DFT results

We ran HSE06 + spin-orbit coupling on conduction electrons in Ag1 F4 Sc1 [#14] and found that its 900 K Seebeck coefficient when doped to 1e+18 carriers per cubic centimeter is -578 uV/K, its 900 K Seebeck coefficient when doped to 1e+19 carriers per cubic centimeter is -380 uV/K and its 900 K Seebeck coefficient when doped to 1e+20 carriers per cubic centimeter is -192 uV/K.
When alpha-quartz GeO2 [P3121] (at 300 K) is calculated with r2SCAN, the median speed of the phonons responsible for heat conduction along the hardest heat-flow direction is 1.8 km/s and the median τ_ph (heat carriers, lowest-κ direction) is 12 ps.